LaTi<sub>2</sub>Rh<sub>2</sub> intermetallic (space group #139), (104)-oriented surface
functional: r²SCAN
surface energy γ: 1.56 J/m2